crystal  space group  theory  remark  magnetization M [μ_B/atom]
Mn$_5$Ir$_4$  I4/mmm  DFT-PBEsol  not the ground state; doubtful  0.80
LuVO$_3$ perovskite  -  DFT (r2SCAN)  -  0.40
FeGeOS  P4/nmm  PBEsol+SOC  -  0.89
EuAg$_2$GeSi  I4mm  DFT-PBEsol  -  1.35